Task: estimate the DFT-r2SCAN result for Mg3Al2S6 (space group R3) (on the lattice of Mg3Al2Se6).
Answer: Hill-averaged shear modulus GH 21.97 GPa, aggregate Young's modulus Y (VRH) 52.24 GPa, C11 59.36 GPa, C12 14.38 GPa and C13 10.33 GPa

Q: What does MACE-MPA-0 (machine-learned potential) give for Ta3Mn2Ni (space group Cmmm)?
A: The Hill-averaged shear modulus GH is 79.20 GPa, the aggregate Young's modulus Y (VRH) is 212.7 GPa, the isotropic Poisson ratio (VRH) is 0.343, the polycrystalline P-wave velocity is 4.900 km/s, the isotropic aggregate VS is 2.397 km/s and the elastic Debye temperature θD is 330.4 K.